hexagonal ScSH in P-6m2, (11-20) slab, 6.9 Å thick layer | PBEsol | electron affinity: 3.74 eV
monoclinic NaO4I in C2/c, (001) slab, 11.7 Å thick layer | revTPSS | electron affinity: 5.80 eV